Sr4MgAg3 (Pmm2)
functional: r2SCAN
absorption of a small sphere in water (400 to 700 nm): 51 μm²/μm³
absorption of a small sphere in water (700 to 1350 nm): 5.8 μm²/μm³

Zr6PtSn (Pm-3)
functional: r2SCAN
absorption of a small sphere in water (400 to 700 nm): 17 μm²/μm³
absorption of a small sphere in water (700 to 1350 nm): 2.9 μm²/μm³

HfAuAl (P-62m)
functional: r2SCAN
absorption of a small sphere in water (400 to 700 nm): 12 μm²/μm³
absorption of a small sphere in water (700 to 1350 nm): 3.7 μm²/μm³

EuSi (Cmcm)
functional: r2SCAN
absorption of a small sphere in water (400 to 700 nm): 12 μm²/μm³
absorption of a small sphere in water (700 to 1350 nm): 7.5 μm²/μm³

ordered Mg1.5Zn4.5Ga (Immm)
functional: r2SCAN
absorption of a small sphere in water (400 to 700 nm): 6.7 μm²/μm³
absorption of a small sphere in water (700 to 1350 nm): 1.9 μm²/μm³

Ba3Zn2In (P4/mmm)
functional: r2SCAN
absorption of a small sphere in water (400 to 700 nm): 36 μm²/μm³
absorption of a small sphere in water (700 to 1350 nm): 7.3 μm²/μm³

Ba2Pt4Ge3Sb (P-4m2)
functional: r2SCAN
absorption of a small sphere in water (400 to 700 nm): 25 μm²/μm³
absorption of a small sphere in water (700 to 1350 nm): 5.5 μm²/μm³

CoIr2 (P-3m1)
functional: r2SCAN
absorption of a small sphere in water (400 to 700 nm): 9.2 μm²/μm³
absorption of a small sphere in water (700 to 1350 nm): 1.8 μm²/μm³

Y3RuCu2 (P4/mmm)
functional: r2SCAN
absorption of a small sphere in water (400 to 700 nm): 24 μm²/μm³
absorption of a small sphere in water (700 to 1350 nm): 7.3 μm²/μm³

MgHfPdAu (F-43m)
functional: r2SCAN
absorption of a small sphere in water (400 to 700 nm): 29 μm²/μm³
absorption of a small sphere in water (700 to 1350 nm): 4.9 μm²/μm³

Mg2Hf3Ag2 (Cmmm)
functional: r2SCAN
absorption of a small sphere in water (400 to 700 nm): 14 μm²/μm³
absorption of a small sphere in water (700 to 1350 nm): 4.2 μm²/μm³

Mg2Pt4Cu2B (I4/mmm)
functional: r2SCAN
absorption of a small sphere in water (400 to 700 nm): 17 μm²/μm³
absorption of a small sphere in water (700 to 1350 nm): 6.8 μm²/μm³